Computed values

At the r2SCAN+rVV10 level, BiV3O9 [C2/m] shows a density ρ of 5.14 g/cc, an E_hull (compound itself excluded from the hull) of 34 meV atom⁻¹ and a cohesive energy per atom of 5.60 eV/atom.
According to DFT-r2SCAN, orthorhombic GeOF2 [Pna2_1] has a density ρ of 3.48 g/cc, an E_hull (compound itself excluded from the hull) of 25 meV atom⁻¹ and a cohesive energy per atom of 4.36 eV/atom.
According to r2SCAN+U, orthorhombic cuprous ferrite [Pna2_1] has a density ρ of 5.29 g/cc and an E_hull (compound itself excluded from the hull) of 135 meV atom⁻¹. When CuFeO2 (delafossite, R-3m) is measured, the density is 5.52 g/cm³ (synthetic).
At the r2SCAN+D4 level, monoclinic HgSb2S4 [C2/m] shows a density ρ of 5.39 g/cc and an E_hull (compound itself excluded from the hull) of 1 meV atom⁻¹.
At the rev-vdW-DF2 level, hexagonal Nb2Te3 [P6_3/mmc] shows a density ρ of 7.66 g/cc, an E_hull (compound itself excluded from the hull) of 102 meV atom⁻¹ and a total DOS at the Fermi energy of 0.47 per eV per atom.
According to DFT-r2SCAN, orthorhombic LiNa2K5Si8 [P2_12_12_1] has a density ρ of 1.73 g/cc, an E_hull (compound itself excluded from the hull) of 5 meV atom⁻¹ and a cohesive energy per atom of 2.98 eV/atom.
According to DFT-r2SCAN, monoclinic gadolinium metaborate [C2/m] has a density ρ of 4.06 g/cc, an E_hull (compound itself excluded from the hull) of 66 meV atom⁻¹ and a cohesive energy per atom of 6.84 eV/atom.
According to DFT-r2SCAN, tetragonal Ta3Ge [P4_2/n] has a density ρ of 14.81 g/cc, an E_hull (compound itself excluded from the hull) of -39 meV atom⁻¹, a cohesive energy per atom of 7.27 eV/atom and a total DOS at the Fermi energy of 0.47 per eV per atom. Experiment gives Ta3Ge (Fe3P type, I-4) a density of 14.83 g/cm³ (X-ray density, X-ray powder diffraction).
According to DFT-r2SCAN, orthorhombic PtCo3 [Pmmn] has a density ρ of 12.87 g/cc, an E_hull (compound itself excluded from the hull) of 21 meV atom⁻¹, a cohesive energy per atom of 5.03 eV/atom and a total DOS at the Fermi energy of 0.51 per eV per atom.
At the r2SCAN+rVV10 level, hexagonal AlBeZr [P-6m2] shows a density ρ of 4.47 g/cc, an E_hull (compound itself excluded from the hull) of 25 meV atom⁻¹, a cohesive energy per atom of 4.96 eV/atom and a total DOS at the Fermi energy of 0.34 per eV per atom.
According to DFT-r2SCAN, triclinic Al2Sc5LuLa8O24 [P-1] has a density ρ of 6.27 g/cc, an E_hull (compound itself excluded from the hull) of 29 meV atom⁻¹ and a cohesive energy per atom of 7.03 eV/atom.
At the DFT-r2SCAN level, tetragonal ScLu2LaBa3O9 [I4mm] shows a density ρ of 6.85 g/cc, an E_hull (compound itself excluded from the hull) of 5 meV atom⁻¹ and a cohesive energy per atom of 6.49 eV/atom.
At the r2SCAN+rVV10 level, tetragonal Na5(BrO3)4F·2H2O [I4] shows a density ρ of 2.64 g/cc and a cohesive energy per atom of 3.05 eV/atom.
According to r2SCAN+rVV10, monoclinic OF6C [Cm] has a density ρ of 2.29 g/cc, an E_hull (compound itself excluded from the hull) of 35 meV atom⁻¹ and a cohesive energy per atom of 3.26 eV/atom.
At the r2SCAN+U level, monoclinic Pd2MnF6 [C2/m] shows a density ρ of 5.11 g/cc.
According to DFT-r2SCAN, orthorhombic Sn3HfO8 [Pmmm] has a density ρ of 7.50 g/cc, an E_hull (compound itself excluded from the hull) of 14 meV atom⁻¹ and a cohesive energy per atom of 5.58 eV/atom.
At the DFT-r2SCAN level, hexagonal AgY2Ge3 [P-6m2] shows a density ρ of 6.50 g/cc, an E_hull (compound itself excluded from the hull) of 112 meV atom⁻¹, a cohesive energy per atom of 4.38 eV/atom and a total DOS at the Fermi energy of 0.38 per eV per atom.
At the DFT-r2SCAN level, rhombohedral GeSi3 [R-3m] shows a density ρ of 3.14 g/cc, an E_hull (compound itself excluded from the hull) of 7 meV atom⁻¹ and a cohesive energy per atom of 4.46 eV/atom.
According to r2SCAN+U, Li4CrV3O8 [R-3m] has a density ρ of 4.21 g/cc and an E_hull (compound itself excluded from the hull) of 5 meV atom⁻¹.
According to DFT-r2SCAN, Hf2BeB [Amm2] has a density ρ of 11.08 g/cc, an E_hull (compound itself excluded from the hull) of 39 meV atom⁻¹, a cohesive energy per atom of 6.14 eV/atom and a total DOS at the Fermi energy of 0.51 per eV per atom.
According to DFT-r2SCAN, tetragonal Ga2ZnSiAs4 [I-42m] has a density ρ of 5.00 g/cc, an E_hull (compound itself excluded from the hull) of 1 meV atom⁻¹ and a cohesive energy per atom of 3.28 eV/atom.
At the DFT-r2SCAN level, orthorhombic GaBa2NaSe4 [Pnma] shows a density ρ of 4.68 g/cc, an E_hull (compound itself excluded from the hull) of 61 meV atom⁻¹ and a cohesive energy per atom of 3.93 eV/atom.
According to r2SCAN+rVV10, cubic W3Sb [Pm-3n] has a density ρ of 16.86 g/cc, a cohesive energy per atom of 6.48 eV/atom and a total DOS at the Fermi energy of 0.561 per eV per atom.
At the DFT-r2SCAN level, L10 HgPt shows a density ρ of 18.67 g/cc, an E_hull (compound itself excluded from the hull) of 84 meV atom⁻¹, a cohesive energy per atom of 3.08 eV/atom and a total DOS at the Fermi energy of 0.24 per eV per atom.
At the DFT-r2SCAN level, trigonal NbBe11LiO13 [P3m1] shows a density ρ of 3.56 g/cc, an E_hull (compound itself excluded from the hull) of 33 meV atom⁻¹ and a cohesive energy per atom of 6.22 eV/atom.
According to rev-vdW-DF2, orthorhombic palladium diphosphide [Cmce] has a density ρ of 5.65 g/cc, an E_hull (compound itself excluded from the hull) of 220 meV atom⁻¹ and a total DOS at the Fermi energy of 0.08 per eV per atom. Experimentally, PdP2 (NiP2 type, C2/c) has a density of 5.631 g/cm³ (calculated from the unit cell).
According to DFT-r2SCAN, orthorhombic barium orthosilicate [Pnma] has a density ρ of 5.44 g/cc, an E_hull (compound itself excluded from the hull) of -76 meV atom⁻¹ and a cohesive energy per atom of 6.14 eV/atom. Measurements on it find a density of 5.48 g/cm³ (Eu2+-activated phosphor).
At the DFT-r2SCAN level, monoclinic calcium gallate shows a density ρ of 4.44 g/cc, an E_hull (compound itself excluded from the hull) of 7 meV atom⁻¹ and a cohesive energy per atom of 5.18 eV/atom.
According to DFT-r2SCAN, hexagonal Au4BaK [P6/mmm] has a density ρ of 9.51 g/cc, a cohesive energy per atom of 3.31 eV/atom and a total DOS at the Fermi energy of 0.239 per eV per atom.
According to DFT-r2SCAN, monoclinic PbTi2GeW2O12 [Pc] has a density ρ of 7.11 g/cc and a cohesive energy per atom of 6.11 eV/atom.
According to r2SCAN+rVV10, YTe2 [Immm] has a density ρ of 6.27 g/cc, an E_hull (compound itself excluded from the hull) of 21 meV atom⁻¹, a cohesive energy per atom of 4.51 eV/atom and a total DOS at the Fermi energy of 0.31 per eV per atom.
At the DFT-r2SCAN level, orthorhombic strontium orthosilicate [Pnma] shows a density ρ of 3.96 g/cc, an E_hull (compound itself excluded from the hull) of 53 meV atom⁻¹ and a cohesive energy per atom of 6.05 eV/atom. In the lab, Sr2SiO4 (Pnma) shows a density of 4.506 g/cm³ (orthorhombic).